Calculated properties

| Crystal | Space group | System | Functional | Remark | Formation energy at the VBM for charge state +2 [eV] |
|---|---|---|---|---|---|
| K4Er3ScO8 | R-3m | N on O's site, site 18h at 0.16 0.84 0.56, in the growth that favours it most | r2SCAN with HSE06 band edges | further charges may be stable | 0.50 |